Calculated properties

crystal & symmetry & method & remark & formation energy from the elements [eV/atom] \\
\hline
BaZnIn3 & I-4m2 & MACE-MPA-0 (machine-learned potential) & - & -0.32 \\
MgZn$_{2}$Te$_{3}$ & P$\bar{3}$m1 & MACE-MPA-0 (machine-learned potential) & - & -0.39 \\
TiP$_{2}$O$_{6}$F$_{2}$ & P$\bar{3}$ & MS1 & doubtful: it includes the strain energy of another functional's geometry & -2.68 \\
Mg$_{2}$Sc$_{2}$Cd$_{3}$Zn & P$\bar{4}$m2 & PET-OMat-S (machine-learned potential) & - & -0.26 \\
Hg$_{3}$S$_{2}$Se & C2/c & r2SCAN+rVV10 & - & -0.25 \\
Mg$_{4}$PdAl & I422 & SCAN & - & -0.37 \\
Cd$_{3}$In$_{2}$O$_{6}$ & R3m & r2SCAN+D3(BJ)-ATM & - & -1.45 \\
Nb$_{2}$Rh & I4/mcm & r2SCAN+D3(BJ)-ATM & - & -0.29 \\
NiCuAl & Cmcm & AM05 & - & -0.42 \\
Na$_{2}$Cd$_{2}$F$_{4}$BrCl & I4mm & r2SCAN meta-GGA & - & -2.27 \\
NbNi$_{2}$ & Immm & r2SCAN meta-GGA & - & -0.22 \\
V3Ta2NbC6 & P4mm & r2SCAN meta-GGA & - & -0.61 \\
WTiC & P-3m1 & r2SCAN meta-GGA & - & -0.50 \\
YScCu$_{2}$Ga$_{2}$ & P$\bar{3}$m1 & r2SCAN+SOC & - & -0.59 \\
Au3Ga2B & Pmm2 & r2SCAN-L & - & 0.28 \\
Ti2Ta4CN5 & P3m1 & LAK & doubtful: it includes the strain energy of another functional's geometry & -1.14 \\